DFT results

We ran r2SCAN+D3(BJ)-ATM on BaZnMgTe3 [Cmcm] and found that its hole mass (harmonic mean over directions) is 0.376 m_e.
We ran GGA-PBEsol on NaPS2 [R3m] and found that its hole mass (harmonic mean over directions) is 0.658 m_e.
We ran WC on BeCd3Se2Te2 [C2] and found that its hole mass (harmonic mean over directions) is 0.206 m_e.
We ran HSE on CaTeF6 [C2/m] (remark: doubtful) and found that its hole mass (harmonic mean over directions) is 1.460 m_e.